Simulation summary

According to ωB97X-D3(BJ), gaseous CrCp(NH2)⁻ (sextet, anion of: amido(cyclopentadienyl)chromium) has a Hirshfeld charge of the chromium atom of 0.10 e, a cyclopentadienyl Hirshfeld charge q(Cp) of -0.63 e, an amido ligand charge (Hirshfeld) of -0.47 e, a Hirshfeld atomic spin population of chromium of 4.61, a sum of Hirshfeld atomic spin populations over the Cp ligand of 0.27 and a sum of Hirshfeld atomic spin populations over the amido ligand of 0.12.
According to r²SCAN+rVV10, the band of the antisymmetric N-C stretch of CH3 bonded to N (3 modes per cell) at the reacting site after the step O-H* + Hf(NMe2)4 → O-Hf(NMe2)3* + HNMe2 on fully passivated Ge(100)-2×1 with one OH on each dimer atom along one side of the row and one H on each along the other (cell area 1.3 nm²) (remark: the product may have lower forms) has a mean harmonic wavenumber weighted by IR intensity of 1174 cm⁻¹.
According to rev-vdW-DF2, the surface reaction SiCl3CH3* → CH3* + SiCl3* on tetragonal MoSi2(110) (Mo/Si termination) (remark: DFT didn't follow the whole path) has a breaking C-Si bond distance at the TS of 2.51 Å, a rigid-slab imaginary frequency at the first-order saddle point, given as a positive number of 301 cm⁻¹, a Bader charge on the adsorbate in the transition state (net) of -0.86 e and a zero-point energy contribution to the forward activation barrier of -0.09 eV.
At the rev-vdW-DF2 level, adsorbed Nb(CH3)3Cl2 reacting with adsorbed H to give adsorbed Nb(CH3)2Cl2 plus adsorbed CH4 on the Si-terminated (10-12) surface of NbSi2 precovered with 9.8 H per nm² (surface cell area 1.53 nm²) (remark: this method missed its lab check on clean surfaces' barriers; the layer rearranges into a higher form than its reference, and a lower one may exist) shows an Ea relative to separately adsorbed reactants of 0.50 eV and a change in transition-state energy from the clean surface, with both energies relative to the gas of 0.49 eV.